{"compound": "monoclinic HfO2", "system": "Nb incorporated on the Hf sublattice, charge 0, spin 1/2, about C1 symmetry, nucleus: Nb with 7 O at 2.00 to 2.26 Å, part of the defect and with the most spin", "method": "DD-PBE0 on HSE06 geometries", "net spin on the atom (in its Voronoi cell) [electrons]": 0.771}